At the TASK on r2SCAN geometries level, InAs (F-43m) with Zr on 3.12% of the In sites (5.6×10²⁰ cm⁻³) (periodic array of neutral dopants, at the undoped r2SCAN+rVV10 lattice, site symmetry 222, no spin-orbit coupling) (remark: not checked against measurements; another form is close in energy, and other methods may prefer it; dopant states pin the Fermi level, so the carrier count is an estimate) shows a Zr-projected weight of the conduction-band edge of 0.4 % and a spin splitting at the bottom of the conduction band (E_minority − E_majority) of 0.018 eV.